First-principles data

compound & symmetry & method & D_calc [g/cc] & E_compound − E_competing phases [meV per atom] \\
\hline
Si₃₉C₄₁ & P4̄, tetragonal & HSE06 & 3.25 & 40 \\